Simulation summary

r2SCAN with HSE06's shift gives Sb₄₁S₃₆Se₂₃ glass (remark: a learned potential made the glass) a real part of the refractive index at 1550 nm of 3.058.
r2SCAN with HSE06's shift predicts that amorphous Ta38Nb30Zr22Y10 oxide (remark: a learned potential made the glass) has a calculated Tauc optical gap of 4.40 eV and a real part of the refractive index at 633 nm of 2.128.